Within RPBE, GeHfO₈Si₂ (space group Immm) (same cell size and shape as HfSnSi₂O₈) is found to have a hole mass (harmonic mean over directions) of 1.721 m_e.
Mo3WSe8 (space group Imm2) (+2.4% biaxial strain in the (010) plane) was studied in PBE+D3(BJ), where its lattice constant a equals 3.358 Å, its lattice constant b equals 25.24 Å, its lattice constant c equals 5.816 Å, its density equals 7.435 g/cm³, its mean distance to the nearest neighbour equals 2.545 Å and its shortest distance from Se to its first shell of neighbours equals 2.543 Å.
Within GGA-PBEsol, TiNbCN (space group P3m1) (remark: doubtful: it includes the strain energy of another functional's geometry) is found to have an energy of formation of -0.84 eV/atom.
Within GGA-PBEsol, Ca₆MgTl (space group R-3m) (+3% (0001) biaxial strain) is found to have a density of states within about 0.2 eV of the Fermi level of 0.870 states/eV per atom, an energy relative to the unstrained cell of 9.249 meV/atom and a mean in-plane stress, positive in tension of 1.516 GPa.